Calculated properties

[HSE06] Na2ScO6Br [R-3], on the lattice of Na2ScO6I: lowest optical phonon at the zone centre (negative if imaginary) = 57.17 cm⁻¹
[r2SCAN] CsAlSeS [Ama2]: lowest optical phonon at the zone centre (negative if imaginary) = 28.40 cm⁻¹, mean electronic relative permittivity = 3.176, long-wavelength refractive index (mean over directions) = 1.782
[rigid-ion Morse (force field)] thortveitite-type Sc2Ge2O7 [C2/m], +0.75% biaxial strain in the (100) plane: lowest optical phonon at the zone centre (negative if imaginary) = 125.2 cm⁻¹
[GAM] RbNaSe [P4/nmm]: lowest optical phonon at the zone centre (negative if imaginary) = 57.58 cm⁻¹, mean electronic relative permittivity = 3.877, long-wavelength refractive index (mean over directions) = 1.969, birefringence (extraordinary less ordinary index) = -0.003
[BEEF-vdW] SnSeS4 [P2/m]: lowest optical phonon at the zone centre (negative if imaginary) = -93.10 cm⁻¹
[HISS] LaCuS2 [P3m1], +2.25% shear strain between [0001] and [1-100]: lowest optical phonon at the zone centre (negative if imaginary) = 28.14 cm⁻¹
[PET-OMat-S (machine-learned potential)] SrBaCu2As2 [P-3m1]: lowest optical phonon at the zone centre (negative if imaginary) = 74.06 cm⁻¹
[PET-OMat-S (machine-learned potential)] magnesium metastannate [P21/m]: lowest optical phonon at the zone centre (negative if imaginary) = 88.58 cm⁻¹
[r2SCAN] Cs2SeI4 [I4/mmm], +1.2% biaxial strain in the (001) plane: lowest optical phonon at the zone centre (negative if imaginary) = 16.32 cm⁻¹, mean electronic relative permittivity = 3.490, long-wavelength refractive index (mean over directions) = 1.868
[PET-MAD-S 1.6 (machine-learned potential)] Mo2W5 [R-3m]: lowest optical phonon at the zone centre (negative if imaginary) = 121.5 cm⁻¹
[Hartree-Fock] AgZn2GaSe4 [I-42m]: lowest optical phonon at the zone centre (negative if imaginary) = 57.20 cm⁻¹
[PBEsol] GaAl5P5As [Cm], at 1 GPa: lowest optical phonon at the zone centre (negative if imaginary) = 77.97 cm⁻¹, mean electronic relative permittivity = 8.865, long-wavelength refractive index (mean over directions) = 2.977
[PBEsol] Ta3Pb [P4/mmm]: lowest optical phonon at the zone centre (negative if imaginary) = 108.9 cm⁻¹
[PBEsol] Rh2Ga2Ge [P-3m1], on the lattice of Co2Ga2Ge: lowest optical phonon at the zone centre (negative if imaginary) = 152.5 cm⁻¹
[r2SCAN+D3(BJ)] Hf3PtSe8 [P-3m1], +0.8% biaxial strain in the (0001) plane: lowest optical phonon at the zone centre (negative if imaginary) = 15.20 cm⁻¹
[PBEsol] BeHgMg2S4 [R3m]: lowest optical phonon at the zone centre (negative if imaginary) = 27.23 cm⁻¹